Formula & Space group & Case & Method & Remark & Result \\
\hline
NiO2 & R-3m & sheet, 1 layer & HSE06+D3 & - & electron affinity 6.70 eV \\
Ta$_2$MoGa(110) surface & P4/mmm & film 4.7 angstroms in thickness & DFT (PBEsol) & - & density of states within about 0.2 eV of the Fermi level 0.820 states/eV per atom \\
CaVB$_4$ & P6/mmm & Mn atom occupying a vanadium lattice site (Mn$_{V}$), 1-in-4 replacement & mBEEF & - & substitution energy 2.15 eV \\
Ru4Al3B2 & P4/mmm & neutral Al-on-B antisite, 36-atom cell, from the pure elements & r2SCAN meta-GGA & - & formation energy 1.53 eV \\
Ag2ZnSnS3Te & P1 & Cl substituting for Te, 1 in 5 & MACE-MPA-0 (machine-learned potential) & - & substitution energy -0.85 eV \\
Pb5SnTe6 & P2/m & S substituting for Te (site 2 of 4), 1 in 12 & HSEsol & doubtful: the cells may differ in a second way, such as a distortion that only some of them made, so their differences needn't come from the stated change & calculated widest gap near the Fermi level 0.884 eV; calculated gap between filled and empty levels 0.884 eV \\
TaNbW$_2$(110) surface & Fm-3m & film 9.1 angstroms in thickness & r2SCAN meta-GGA & - & calculated band gap 0.00 eV \\
MgLa2HfO6 & P21/c & N substituting for O (site 3 of 3), 4.17% N & r2SCAN meta-GGA & - & net spin moment of the cell 1 μB; largest spin moment on one atom 0.686 μB \\